Rb2MnO4 in C2/m by r2SCAN+U (remark: the magnetic order is undecided) => magnetic moment per atom 0.14 μB per atom
cesium potassium phosphide (CsK$_{2}$P) in Fm$\bar{3}$m by r2SCAN+rVV10 => magnetic moment per atom 0.00 μB per atom
Sr2CrRuO6 in R-3 by HSE => magnetic moment per atom 0.00 μB per atom
Hf2TaAs2Te2 in R-3m by r2SCAN+rVV10 => magnetic moment per atom 0.00 μB per atom
magnesium manganese nitride (Mg$_{9}$Mn$_{3}$N$_{8}$) in R$\bar{3}$ by r²SCAN => magnetic moment per atom 0.00 μB per atom
sodium radium osmium oxide (NaRa$_{2}$OsO$_{6}$) in R$\bar{3}$m by r²SCAN => magnetic moment per atom 0.10 μB per atom
wurtzite LiBr in P6$_{3}$mc by GGA-PBE => magnetic moment per atom 0.00 μB per atom
Gd-Al compound Gd$_{2}$Al$_{7}$ in Imma by r²SCAN => magnetic moment per atom 0.00 μB per atom
FeF3 in Im-3 by HSE => magnetic moment per atom 0.00 μB per atom
PbSiF$_{6}$ in F$\bar{4}$3m by GGA-PBE => magnetic moment per atom 0.00 μB per atom
K₂CaHfTe₄ in P2/m, #10 by GGA-PBE => magnetic moment per atom 0.00 μB per atom
Ag$_{2}$SeS$_{4}$ in Fmm2 by GGA-PBE => magnetic moment per atom 0.00 μB per atom